Computed values

| crystal | system | method | remark | result |
|---|---|---|---|---|
| α-cristobalite SiO2(101) with 4.9 F atoms per nm² | ligand transfer F* + Hacac → acac* + HF, which hands acac to a top Si atom (originally bonded to 3 O and 1 F), surface area of 1.63 nm² per cell | HSE06-D3(BJ)//r2SCAN+rVV10 | not checked against measurements | energy of adsorption before the reaction step (negative if bound) -0.52 eV; energy change from the separated reactants to the products as adsorbed, desorption not included 0.31 eV; reaction energy ΔE = E(separated products) − E(separated reactants), lowest-energy surface structure found 0.40 eV |
| Si(111) with a single hydrogen atom chemisorbed on each first-layer silicon atom | etch step (*Si)GeHCl2 + HCl(g) → *SiH + GeHCl3(g) (HCl breaking the last Ge-Si back bond), simulation cell of 1.15 nm² | HSE06-D3(BJ)//r2SCAN+rVV10 with a ωB97M-V cluster correction | not checked against measurements | energy change on adsorption of the intact reactant (negative if bound) -0.24 eV; ΔE (separated reactants → separated products) 0.07 eV; energy of reaction from infinitely separated reactants to surface-bound products prior to desorption -0.28 eV; E_des of the gaseous product 0.35 eV |